Simulation summary

Crystal & Symmetry & Theory & net spin moment [Bohr magnetons per atom] \\
\hline
CaBiFeO$_{4}$ & I4mm, tetragonal & r²SCAN+U & 0.00 \\
Mo$_{3}$B$_{2}$C & Cmmm, orthorhombic & r2SCAN & 0.00 \\
Ca3Ru & R-3m & r2SCAN & 0.00 \\
ZrCoRh$_{2}$ & Cmcm, orthorhombic & r2SCAN & 0.00 \\